Computed values

We ran HSE06 on r²SCAN geometries on an In atom (bonded to 5 O at 2.06 to 2.23 Å) in amorphous phase of InGaZnO4 (3 K/ps quench) (non-defective cell, melt-quench realization 2) (remark: such values missed their lab check, which had only other elements; a learned potential made the glass; the sign means little, as η is near 1) and found that its C_Q(¹¹⁵In) is 250 MHz.